Computed values

- amorphous In-Zn oxide (In:Zn = 1:5), Zn atom (bonded to 4 O at 1.91 to 2.04 Å) (the higher in coupling of 2 such), defect-free, quenched sample 4: LAK on r2SCAN geometries (remark: such values missed their lab check; a learned potential made the glass) quadrupole coupling C_Q of ⁶⁷Zn 23.9 MHz
- gallium mononitride (P6_3mc), interstitial sodium at an undissociated basal-plane screw dislocation, Burgers vector 1/3⟨11-20⟩, line along ⟨11-20⟩, core structure: shuffle set, in the middle of a six-membered ring, one defect per 12.7 Å of line: r2SCAN (remark: not checked against measurements) transition level above the bulk valence band (+2/+1, at the core) 0.25 eV, transition level above the bulk valence band (+1/0, at the core) 1.29 eV, transition level above the bulk valence band (0/-1, at the core) 1.73 eV
- the reaction AlH(CH3)2* → AlH(CH3)* + CH3* on Al/Ni-terminated NiAl(110) precovered with 3.0 Me-amd per nm², 1.64 nm² cell, Me-amd: N,N'-dimethylacetamidinate: RPBE//rev-vdW-DF2 (remark: the barrier may be too high, as the path starts above the reactants' lowest state; the layer rearranges into a higher form than its reference, and a lower one may exist) reverse activation barrier from the separately adsorbed products 1.08 eV, energy of the transition state relative to the gas-phase reactant 1.87 eV
- unpassivated Ir(111) surface, reaction WF6 → WF5* + F* (dissociative adsorption), slab model with a 1.02 nm² lateral cell: transition-state theory on r2SCAN+rVV10 (remark: this method missed its lab check on barriers; the saddle may be that of another motion) log10 of the rate constant of crossing the barrier in s⁻¹ (from the adsorbed state, 300 °C) 7.1, log10 of the rate constant of crossing the barrier in s⁻¹ (from the adsorbed state, 400 °C) 7.7
- gaseous Sn(NHMe)4, name: tetrakis(methylamido)tin: G0W0@ωB97X-D3(BJ)//ωB97X-D3(BJ) (remark: not checked against measurements) binding energy of occupied level 8 (counted from the highest, with levels of like energy grouped) 13.9 eV, binding energy of occupied level 9 (counted from the highest, with levels of like energy grouped) 14.1 eV, binding energy of occupied level 10 (counted from the highest, with levels of like energy grouped) 14.6 eV, binding energy of occupied level 11 (counted from the highest, with levels of like energy grouped) 14.8 eV, binding energy of occupied level 12 (counted from the highest, with levels of like energy grouped) 15.2 eV, binding energy of occupied level 13 (counted from the highest, with levels of like energy grouped) 15.5 eV
- Ti2CN (I4_1/amd), B bound to the C vacancy: PBEsol on rescaled r2SCAN geometries (remark: not checked against measurements; the lone vacancy reconstructs, with one N atom moved from its own site to a site of C) log10 of the vacancies per host atom needed to trap half of the B (100 °C) -43.3, log10 of the vacancies per host atom needed to trap half of the B (400 °C) -23.7, log10 of the vacancies per host atom needed to trap half of the B (800 °C) -14.6
- bixbyite yttrium(III) oxide, Zr replacing Y adjacent to a H interstitial defect (Zr(Y)–H(i)), charge -1, spin 1/2, on the Y site with 6 O at a mean 2.28 Å, about C1 symmetry, nucleus: Zr with 6 O at 2.15 to 2.26 Å, part of the defect and with the most spin: HSE06 net spin on the atom (in its Voronoi cell) 0.429 electrons, net s spin on the atom (in its PAW sphere) 0.041 electrons, net p spin on the atom (in its PAW sphere) 0.001 electrons, net d spin on the atom (in its PAW sphere) 0.252 electrons, net f spin on the atom (in its PAW sphere) 0.001 electrons
- amorphous indium gallium zinc oxide with an atomic ratio of In:Ga:Zn = 1:3:6, In atom (bonded to 5 O; 3.32 Å from the defect) at an O vacancy holding one H (charge +1; as H on metal; the missing O was bonded to 3 In and 1 Zn; nearest metals In at 2.2 Å, In at 2.5 Å, Zn at 2.5 Å, In at 2.5 Å and In at 3.0 Å): r2SCAN (remark: not checked against measurements; a learned potential made the glass; without the cell's charged background, about 0.2 eV higher per unit of positive charge; with the core hole its sign may differ) initial-state In 1s binding-energy shift (relative to its element's mean in the defect-free film) 0.01 eV, initial-state In 1s binding-energy shift (relative to the same atom without the defect) 0.13 eV